Simulation summary

Formula	Space group	Case	Method	Maximum phonon frequency at Γ from a machine-learned interatomic potential (no NAC) [cm-1]	Lowest cell-doubling zone-boundary phonon frequency (MLIP, imaginary modes shown as negative) [cm-1]	Highest phonon wavenumber calculated with a machine-learning force field [cm-1]	⟨ω$_{ph}$⟩ (ML potential) [cm-1]	Upper-to-lower edge frequency ratio of the lowest phonon band gap (machine-learning potential, 1 if no gap)	Zero-point vibrational energy (ZPVE) from a machine-learning interatomic potential [meV atom⁻¹]
PbLuInS$_{4}$	Pnma	element: Pb	a learned potential, harmonic, on a structure that the potential relaxed and DFT didn't	359	22	359	172	1	31.9